Computed values

baddeleyite-type TaNO by PBEsol → mean distance from the Ta site to its 7 nearest neighbours 2.088 Å